Computed values

compound  space group  method  remark  mixing enthalpy with respect to Pm3̄m LaPb₃ and Pm3̄m LaBi₃ [meV atom⁻¹]
LaBi2Pb  P4/mmm  PBEsol  doubtful: the cell and its end members may not have kept one structure  2.969